Calculated properties

Ba₂SSi (Cmcm) by r2SCAN+rVV10 → states at the Fermi level per eV per atom of its element (Ba 5d) 0.34, states at the Fermi level per eV per atom of its element (Si 3p) 0.11, states at the Fermi level per eV per atom of its element (S 3p) 0.014
Ag7PbF12 (Cm) by r2SCAN → states at the Fermi level per eV per atom of its element (Ag 4d) 0.44, states at the Fermi level per eV per atom of its element (Pb 6s) 0.002, states at the Fermi level per eV per atom of its element (Pb 6p) 0.017, states at the Fermi level per eV per atom of its element (F 2p) 0.12
GaPdSn (F4̄3m) by r2SCAN → states at the Fermi level per eV per atom of its element (Pd 4d) 0.16, states at the Fermi level per eV per atom of its element (Ga 4s) 0.081, states at the Fermi level per eV per atom of its element (Ga 4p) 0.28, states at the Fermi level per eV per atom of its element (Sn 5s) 0.065, states at the Fermi level per eV per atom of its element (Sn 5p) 0.34
InTe₂Y₄ (Cmcm) by r2SCAN+rVV10 → states at the Fermi level per eV per atom of its element (Y 4d) 0.90, states at the Fermi level per eV per atom of its element (In 5s) 0.008, states at the Fermi level per eV per atom of its element (In 5p) 0.21, states at the Fermi level per eV per atom of its element (Te 5s) 0.006, states at the Fermi level per eV per atom of its element (Te 5p) 0.053
Ni₆P₂Sr (Cmmm) by r2SCAN → states at the Fermi level per eV per atom of its element (Sr 4d) 0.21, states at the Fermi level per eV per atom of its element (Ni 3d) 0.73, states at the Fermi level per eV per atom of its element (P 3p) 0.37
AsPt₅Si (P4/mmm) by r2SCAN → states at the Fermi level per eV per atom of its element (Pt 5d) 0.48, states at the Fermi level per eV per atom of its element (Si 3p) 0.051, states at the Fermi level per eV per atom of its element (As 4s) 0.12, states at the Fermi level per eV per atom of its element (As 4p) 0.66
BaMnN₃ (Cmcm) by r2SCAN → states at the Fermi level per eV per atom of its element (Ba 5d) 0.055, states at the Fermi level per eV per atom of its element (Mn 3d) 0.40, states at the Fermi level per eV per atom of its element (N 2p) 0.12
Ge₃La₂O₂Y₄ (I4/mmm) by r2SCAN → states at the Fermi level per eV per atom of its element (La 5d) 0.65, states at the Fermi level per eV per atom of its element (La 4f) 0.083, states at the Fermi level per eV per atom of its element (Y 4d) 0.62, states at the Fermi level per eV per atom of its element (Ge 4s) 0.005, states at the Fermi level per eV per atom of its element (Ge 4p) 0.18, states at the Fermi level per eV per atom of its element (O 2p) 0.026
Ca₅Cu₃ (P4/mmm) by r2SCAN → states at the Fermi level per eV per atom of its element (Ca 3d) 0.76, states at the Fermi level per eV per atom of its element (Cu 3d) 0.055
LiMn₃S₄Se₂ (P3̄m1) by r2SCAN+rVV10 → states at the Fermi level per eV per atom of its element (Mn 3d) 0.33, states at the Fermi level per eV per atom of its element (Se 4p) 0.30, states at the Fermi level per eV per atom of its element (S 3p) 0.38
Pt₃Ru₃Ta₂ (Pmmm) by r2SCAN → states at the Fermi level per eV per atom of its element (Ta 5d) 0.18, states at the Fermi level per eV per atom of its element (Ru 4d) 0.61, states at the Fermi level per eV per atom of its element (Pt 5d) 0.25
Si₃ZnZr₅ (P6₃/mcm) by r2SCAN → states at the Fermi level per eV per atom of its element (Zr 4d) 1.11, states at the Fermi level per eV per atom of its element (Zn 3d) 0.013, states at the Fermi level per eV per atom of its element (Si 3p) 0.17
AgCaSnSr (F4̄3m) by r2SCAN → states at the Fermi level per eV per atom of its element (Sr 4d) 0.50, states at the Fermi level per eV per atom of its element (Ca 3d) 0.44, states at the Fermi level per eV per atom of its element (Ag 4d) 0.046, states at the Fermi level per eV per atom of its element (Sn 5s) 0.014, states at the Fermi level per eV per atom of its element (Sn 5p) 0.85
In₃RhY₂ (Pmm2) by r2SCAN → states at the Fermi level per eV per atom of its element (Y 4d) 0.57, states at the Fermi level per eV per atom of its element (Rh 4d) 0.61, states at the Fermi level per eV per atom of its element (In 5s) 0.022, states at the Fermi level per eV per atom of its element (In 5p) 0.37
NiSnZr₂ (P2₁/m) by r2SCAN → states at the Fermi level per eV per atom of its element (Zr 4d) 0.93, states at the Fermi level per eV per atom of its element (Ni 3d) 0.50, states at the Fermi level per eV per atom of its element (Sn 5s) 0.015, states at the Fermi level per eV per atom of its element (Sn 5p) 0.24
AuSb₂Se (C2/m) by r2SCAN → states at the Fermi level per eV per atom of its element (Au 5d) 0.096, states at the Fermi level per eV per atom of its element (Sb 5s) 0.038, states at the Fermi level per eV per atom of its element (Sb 5p) 0.61, states at the Fermi level per eV per atom of its element (Se 4p) 0.43
B₂CaIrRu (I4̄m2) by r2SCAN → states at the Fermi level per eV per atom of its element (Ca 3d) 0.21, states at the Fermi level per eV per atom of its element (Ru 4d) 0.45, states at the Fermi level per eV per atom of its element (Ir 5d) 0.27, states at the Fermi level per eV per atom of its element (B 2p) 0.18
Ca₂In₅Sn₅ (P1̄) by r2SCAN → states at the Fermi level per eV per atom of its element (Ca 3d) 0.31, states at the Fermi level per eV per atom of its element (In 5s) 0.098, states at the Fermi level per eV per atom of its element (In 5p) 0.32, states at the Fermi level per eV per atom of its element (Sn 5s) 0.072, states at the Fermi level per eV per atom of its element (Sn 5p) 0.39
AgBa₆PdPt₂ (R3) by r2SCAN → states at the Fermi level per eV per atom of its element (Ba 5d) 0.66, states at the Fermi level per eV per atom of its element (Pd 4d) 0.059, states at the Fermi level per eV per atom of its element (Pt 5d) 0.066, states at the Fermi level per eV per atom of its element (Ag 4d) 0.016
CaNiP₂Ru (I4̄m2) by r2SCAN → states at the Fermi level per eV per atom of its element (Ca 3d) 0.20, states at the Fermi level per eV per atom of its element (Ni 3d) 0.32, states at the Fermi level per eV per atom of its element (Ru 4d) 0.53, states at the Fermi level per eV per atom of its element (P 3p) 0.18
GeV₁₂Zn₃ (Pmmm) by r2SCAN → states at the Fermi level per eV per atom of its element (V 3d) 1.04, states at the Fermi level per eV per atom of its element (Zn 3d) 0.033, states at the Fermi level per eV per atom of its element (Ge 4s) 0.021, states at the Fermi level per eV per atom of its element (Ge 4p) 0.16
Cu₃MgSb₄Sr₂ (P4̄m2) by r2SCAN → states at the Fermi level per eV per atom of its element (Sr 4d) 0.040, states at the Fermi level per eV per atom of its element (Cu 3d) 0.039, states at the Fermi level per eV per atom of its element (Sb 5s) 0.021, states at the Fermi level per eV per atom of its element (Sb 5p) 0.14
CuIrMgTi (F4̄3m) by r2SCAN → states at the Fermi level per eV per atom of its element (Ti 3d) 1.19, states at the Fermi level per eV per atom of its element (Ir 5d) 0.29, states at the Fermi level per eV per atom of its element (Cu 3d) 0.17
TcTi₃Zn₂ (P4/mmm) by r2SCAN → states at the Fermi level per eV per atom of its element (Ti 3d) 0.84, states at the Fermi level per eV per atom of its element (Tc 4d) 0.20, states at the Fermi level per eV per atom of its element (Zn 3d) 0.014